Simulation summary

Compound & Space group & Method & Electron DP constant [eV] \\
\hline
lanthanum indium oxide (La$_{3}$InO$_{6}$) & Cmc2$_{1}$ & strained cells' levels (r2SCAN, without spin-orbit coupling) & 0.8 \\